DFT results

According to PBEsol+DMFT, cobalt niobate (space group P42/mnm, no. 136) has a calculated band gap E_g of 2.17 eV.